crystal & space group & theory & result \\
\hline
InRhHf & Cmcm, No. 63 & r2SCAN & ⟨V$_{Bader}$⟩(Hf) 14.4 Å³; ⟨V$_{Bader}$⟩(Rh) 22.4 Å³; ⟨V$_{Bader}$⟩(In) 18.8 Å³ \\
Ga$_{7}$MgBa$_{2}$ & P$\bar{4}$m2, No. 115 & r2SCAN & ⟨V$_{Bader}$⟩(Ba) 26.6 Å³; ⟨V$_{Bader}$⟩(Mg) 8.0 Å³; ⟨V$_{Bader}$⟩(Ga) 24.1 Å³ \\
UHgI$_{4}$ & C2/c, No. 15 & r2SCAN+rVV10 & ⟨V$_{Bader}$⟩(Hg) 38.3 Å³; ⟨V$_{Bader}$⟩(U) 22.2 Å³; ⟨V$_{Bader}$⟩(I) 48.0 Å³ \\
Sn$_{2}$Ga$_{4}$Sr & C2/c, No. 15 & r2SCAN & ⟨V$_{Bader}$⟩(Sr) 19.4 Å³; ⟨V$_{Bader}$⟩(Ga) 22.2 Å³; ⟨V$_{Bader}$⟩(Sn) 27.4 Å³ \\
Ni4Pt & I4/m & r2SCAN & ⟨V$_{Bader}$⟩(Ni) 10.4 Å³; ⟨V$_{Bader}$⟩(Pt) 16.6 Å³ \\
SrAmO4 & Pbcm & r2SCAN & ⟨V$_{Bader}$⟩(Sr) 16.7 Å³; ⟨V$_{Bader}$⟩(Am) 13.8 Å³; ⟨V$_{Bader}$⟩(O) 14.2 Å³ \\
ZrRb$_{2}$H$_{6}$ & Ama2, No. 40 & r2SCAN & ⟨V$_{Bader}$⟩(Rb) 26.0 Å³; ⟨V$_{Bader}$⟩(Zr) 13.5 Å³; ⟨V$_{Bader}$⟩(H) 11.0 Å³ \\
Pd$_{8}$Ge$_{2}$As & C2/m, No. 12 & r2SCAN & ⟨V$_{Bader}$⟩(Pd) 16.0 Å³; ⟨V$_{Bader}$⟩(Ge) 12.4 Å³; ⟨V$_{Bader}$⟩(As) 14.4 Å³ \\
CeCuInS3 & Cmcm & r2SCAN & ⟨V$_{Bader}$⟩(Ce) 18.2 Å³; ⟨V$_{Bader}$⟩(Cu) 13.1 Å³; ⟨V$_{Bader}$⟩(In) 28.2 Å³; ⟨V$_{Bader}$⟩(S) 27.8 Å³ \\
ErSeF & Pnma, No. 62 & r2SCAN & ⟨V$_{Bader}$⟩(Er) 14.3 Å³; ⟨V$_{Bader}$⟩(Se) 34.6 Å³; ⟨V$_{Bader}$⟩(F) 12.8 Å³ \\
RbBiMo2O8 & P21/c & r2SCAN & ⟨V$_{Bader}$⟩(Rb) 25.5 Å³; ⟨V$_{Bader}$⟩(Bi) 16.8 Å³; ⟨V$_{Bader}$⟩(Mo) 10.1 Å³; ⟨V$_{Bader}$⟩(O) 15.4 Å³ \\
PtCr$_{3}$P$_{4}$ & Pm, No. 6 & r2SCAN & ⟨V$_{Bader}$⟩(Cr) 9.6 Å³; ⟨V$_{Bader}$⟩(Pt) 17.3 Å³; ⟨V$_{Bader}$⟩(P) 16.4 Å³ \\
Zn$_{5}$Pt$_{4}$Ir & P4/mmm, No. 123 & r2SCAN & ⟨V$_{Bader}$⟩(Ir) 17.8 Å³; ⟨V$_{Bader}$⟩(Pt) 18.2 Å³; ⟨V$_{Bader}$⟩(Zn) 10.0 Å³ \\
Rh6Zn2B & Fm-3m & r2SCAN & ⟨V$_{Bader}$⟩(Rh) 15.3 Å³; ⟨V$_{Bader}$⟩(Zn) 11.0 Å³; ⟨V$_{Bader}$⟩(B) 5.2 Å³ \\
LaMn6GaGe5 & Amm2 & r2SCAN & ⟨V$_{Bader}$⟩(La) 20.1 Å³; ⟨V$_{Bader}$⟩(Mn) 13.0 Å³; ⟨V$_{Bader}$⟩(Ga) 17.1 Å³; ⟨V$_{Bader}$⟩(Ge) 20.1 Å³ \\
La3Au2Ga4 & C2/m & r2SCAN & ⟨V$_{Bader}$⟩(La) 22.5 Å³; ⟨V$_{Bader}$⟩(Au) 28.6 Å³; ⟨V$_{Bader}$⟩(Ga) 21.7 Å³ \\
Zn$_{2}$(HPO$_{3}$)$_{2}$·5H$_{2}$O & P$\bar{1}$, No. 2 & r2SCAN & ⟨V$_{Bader}$⟩(Zn) 9.5 Å³; ⟨V$_{Bader}$⟩(H) 3.5 Å³; ⟨V$_{Bader}$⟩(P) 3.8 Å³; ⟨V$_{Bader}$⟩(O) 17.4 Å³ \\
V2FePt3 & Cmmm & r2SCAN & ⟨V$_{Bader}$⟩(V) 9.8 Å³; ⟨V$_{Bader}$⟩(Fe) 10.7 Å³; ⟨V$_{Bader}$⟩(Pt) 18.4 Å³ \\
Mg3Au2Zn7 & R-3m & r2SCAN & ⟨V$_{Bader}$⟩(Mg) 6.9 Å³; ⟨V$_{Bader}$⟩(Au) 24.2 Å³; ⟨V$_{Bader}$⟩(Zn) 18.3 Å³ \\
CuNb13O33 & C2/m & r2SCAN & ⟨V$_{Bader}$⟩(Cu) 21.7 Å³; ⟨V$_{Bader}$⟩(Nb) 9.4 Å³; ⟨V$_{Bader}$⟩(O) 15.3 Å³ \\
Zr$_{4}$GeAs & P4/mcc, No. 124 & r2SCAN & ⟨V$_{Bader}$⟩(Zr) 18.8 Å³; ⟨V$_{Bader}$⟩(Ge) 22.2 Å³; ⟨V$_{Bader}$⟩(As) 22.0 Å³ \\
W$_{2}$DyLiO$_{8}$ & P2/c, No. 13 & r2SCAN & ⟨V$_{Bader}$⟩(Li) 3.4 Å³; ⟨V$_{Bader}$⟩(Dy) 13.3 Å³; ⟨V$_{Bader}$⟩(W) 9.0 Å³; ⟨V$_{Bader}$⟩(O) 13.8 Å³ \\
Zr2Pt3Zn & P4mm & r2SCAN & ⟨V$_{Bader}$⟩(Zr) 12.6 Å³; ⟨V$_{Bader}$⟩(Pt) 21.7 Å³; ⟨V$_{Bader}$⟩(Zn) 14.0 Å³ \\
AlIn$_{2}$Zr & I$\bar{4}$m2, No. 119 & r2SCAN & ⟨V$_{Bader}$⟩(Zr) 17.1 Å³; ⟨V$_{Bader}$⟩(In) 23.8 Å³; ⟨V$_{Bader}$⟩(Al) 18.4 Å³ \\
RuPbCsBr$_{6}$ & C2, No. 5 & r2SCAN+rVV10 & ⟨V$_{Bader}$⟩(Cs) 38.4 Å³; ⟨V$_{Bader}$⟩(Pb) 25.9 Å³; ⟨V$_{Bader}$⟩(Ru) 14.8 Å³; ⟨V$_{Bader}$⟩(Br) 35.7 Å³ \\
Fe$_{2}$LiKP$_{2}$ & P4mm, No. 99 & r2SCAN & ⟨V$_{Bader}$⟩(K) 23.0 Å³; ⟨V$_{Bader}$⟩(Li) 4.4 Å³; ⟨V$_{Bader}$⟩(Fe) 12.2 Å³; ⟨V$_{Bader}$⟩(P) 31.2 Å³ \\
IrY$_{10}$Sb$_{5}$ & Pmc2$_{1}$, No. 26 & r2SCAN+rVV10 & ⟨V$_{Bader}$⟩(Y) 19.1 Å³; ⟨V$_{Bader}$⟩(Ir) 40.0 Å³; ⟨V$_{Bader}$⟩(Sb) 41.7 Å³ \\
Al$_{2}$Hf$_{5}$C$_{3}$ & R$\bar{3}$m, No. 166 & r2SCAN & ⟨V$_{Bader}$⟩(Hf) 13.5 Å³; ⟨V$_{Bader}$⟩(Al) 24.3 Å³; ⟨V$_{Bader}$⟩(C) 13.8 Å³ \\
MoAgFr$_{2}$Cl$_{6}$ & Fm$\bar{3}$m, No. 225 & r2SCAN+U+rVV10 & ⟨V$_{Bader}$⟩(Fr) 39.0 Å³; ⟨V$_{Bader}$⟩(Ag) 18.6 Å³; ⟨V$_{Bader}$⟩(Mo) 14.1 Å³; ⟨V$_{Bader}$⟩(Cl) 28.3 Å³ \\
PuBa$_{3}$O$_{6}$ & P2$_{1}$/c, No. 14 & r2SCAN+U & ⟨V$_{Bader}$⟩(Ba) 24.5 Å³; ⟨V$_{Bader}$⟩(Pu) 13.8 Å³; ⟨V$_{Bader}$⟩(O) 15.9 Å³ \\
U3Pt3Sb4 & I-43d & r2SCAN & ⟨V$_{Bader}$⟩(U) 21.1 Å³; ⟨V$_{Bader}$⟩(Pt) 23.0 Å³; ⟨V$_{Bader}$⟩(Sb) 25.4 Å³ \\
AgCu2GeF8 & P-1 & r2SCAN+U & ⟨V$_{Bader}$⟩(Ag) 20.4 Å³; ⟨V$_{Bader}$⟩(Cu) 11.9 Å³; ⟨V$_{Bader}$⟩(Ge) 5.5 Å³; ⟨V$_{Bader}$⟩(F) 13.4 Å³ \\